Calculations on the Σ5 (210)[001] symmetric tilt GB in CsCl-type RuAl with Cl on Ru sites (0.84 solute atoms per nm²) with r2SCAN yield a nearest-neighbor Cl-Ru distance (shortest) of 2.32 Å, a nearest-neighbor Cl-Al distance (shortest) of 2.65 Å and an expansion normal to the boundary relative to the clean boundary of -0.01 Å.